With r²SCAN, we obtain for v_{Ba}^0 in orthorhombic Ba2SnTiO6 (Amm2, No. 38) (30 atoms per supercell, pure elements as reference) (remark: doubtful: it includes the strain energy of another functional's geometry) a defect formation energy of 9.96 eV. Calculations on Al substituting for Si in MoSiAs (P4/nmm) (1 in 8) with GGA-PBE yield an electronic DOS in a window of about ±0.4 eV centered on the Fermi energy of 0.528 states/eV per atom.